Calculated properties

DFT-HSE06 gives a substitutional Se impurity at the O site (Se_O) in monoclinic IGZO [P2/m] (Ga and Zn ordered in rows, charge +1, spin 1/2, on the O site with 2 Ga and 2 Zn at a mean 2.03 Å, about Cs symmetry, nucleus: Se with 2 Ga at 2.33 Å and 2 Zn at 2.35 to 2.51 Å, part of the defect and with the most spin) (remark: this charge is never the stable one; the isotropic part lacks core polarization; in a test radical the isotropic part was over 25% off the all-electron value) a ⁷⁷Se A-tensor principal component of least magnitude of -253 MHz, an intermediate-magnitude principal value of the ⁷⁷Se hyperfine tensor of -256 MHz and a largest-magnitude principal value of the ⁷⁷Se hyperfine tensor of 748 MHz.